DFT results

- ordered Mg₀.₇₅Hg₀.₂₅S in #215, neutral missing Hg atom (v_Hg): r2SCAN with the RPA's correction RPA-corrected E_f(V_Hg) 3.96 eV